With HSE06, we obtain for KLi2NaSe2 in P4mm, No. 99 an onset of strong absorption (10 per μm) of 4.240 eV, a reflectance at 589 nm of 12.28 %, a refractive index at 589 nm of 2.079, an extinction coefficient at 589 nm of 0.000, a refractive index at 193 nm of 2.155 and an extinction coefficient at 193 nm of 1.228.